ordered Al2Sb0.5As0.5Bi in P-4m2, tetragonal, superlattice with 1/1 periodicity / WC / electron effective mass: 0.04 m_e